Calculated properties

- Na3AgS2 [Ibam], neutral S antisite on the Ag site (S_Ag), 24-atom cell, from the pure elements: r²SCAN ΔEf 1.29 eV
- Y2Te2S, neutral S antisite on the Te site (S_Te) in a sheet, 35-atom cell, from the pure elements: rSCAN (remark: doubtful: it includes the strain energy of another functional's geometry) ΔEf -1.36 eV
- Ta3Al5 [P4/mmm], neutral vacant Ta site (Va_Ta) (site 3 of 3), 32-atom cell, Al-rich: PBE ΔEf 0.22 eV
- WMo3S2Se6 [Cm], neutral Se vacancy (site 5 of 6), 24-atom cell, from the pure elements: PET-OMat-S+D3(BJ) (machine-learned potential) ΔEf 3.23 eV
- Na3VO4 [I-42m], neutral H interstitial (H_i), under +2.4% of biaxial strain in the (001) plane, 32-atom cell, from the pure elements: r²SCAN (remark: doubtful: it includes the strain energy of another functional's geometry) ΔEf 1.17 eV
- Na2NBr [P-6m2], neutral vacant Na site (Va_Na) (next to 6 Br), 32-atom cell, from the pure elements: vdW-DF-C09 (remark: doubtful: it includes the strain energy of another functional's geometry) ΔEf 1.32 eV
- Bi3SbTe6 [Cm], neutral interstitial Te (Te_i), 30-atom cell, from the pure elements: PBE+D3(BJ) ΔEf 1.94 eV
- trigonal BaSi2, neutral interstitial Ba (Ba_i), 54-atom cell, Si-rich: PBE ΔEf 5.03 eV